Computed values

HISS predicts that the Cl dopant at the O site of amorphous In-Zn-O with cation ratio In:Zn = 1:1 (O site coordinated by two Zn (1.96, 2.22 Å) and two In (2.09, 2.14 Å) in the pristine host) (remark: a learned potential made the glass; not checked against measurements; one site in one model) has a reaction energy of filling the O vacancy (negative if favourable) (from ½Cl2, charge 0 when empty and +1 when filled, Fermi level at the conduction band minimum) of -2.44 eV and a reaction energy of filling the O vacancy (negative if favourable) (from ½Cl2, charge +2 when empty and +1 when filled, Fermi level at the conduction band minimum) of -2.37 eV.